Calculated properties

OY (P-3m1, no. 164) was studied in HSE, where its calculated least direct gap equals 1.43 eV and its calculated band gap with spin-orbit coupling equals 1.15 eV. Bi6MoO18Ti3 (P1, no. 1) was studied in r²SCAN, where its hole mass (along a) equals 3.2 m_e and its hole mass (along b) equals 7.3 m_e. ordered Mg0.5Zn0.5Ag (Fm-3m, no. 225) was studied in r²SCAN, where its elastic constant (C11) equals 99.6 GPa, its elastic constant (C12) equals 82.7 GPa and its elastic constant (C44) equals 58.0 GPa. Zr10CrSb4As (I422) was studied in r²SCAN, where its field gradient Vzz (Cr) equals 5.02 ×10²¹ V/m², its field gradient's asymmetry (Cr) equals 0.00, its quadrupole coupling size (Cr) equals 18.2 MHz, its highest NQR line (Cr) equals 9.10 MHz, its field gradient Vzz (Sb) equals 12.0 ×10²¹ V/m² and its field gradient's asymmetry (Sb) equals 0.98. Within r²SCAN, ordered Mg0.7Zn0.3 (P6_3mc, no. 186) is found to have a states at the Fermi level per eV per atom of its element (Zn 3d) of 0.004. Within r²SCAN, C4Nb3Sc2 (C2/m, no. 12) is found to have an elastic constant (C44) of 126 GPa, an elastic constant (C55) of 126 GPa, an elastic constant (C66) of 155 GPa, an elastic constant (C15) of -3.5 GPa, an elastic constant (C25) of -7.8 GPa and an elastic constant (C35) of 12.8 GPa. Within r²SCAN, Ba2Ag3P4 (Ibam) is found to have a volume of 23 Å³/atom. pyrochlore Ce2La2O7 was studied in r²SCAN, where its energy above hull equals 15 meV/atom, its cohesive energy equals 6.93 eV/atom and its density equals 6.36 g/cm³.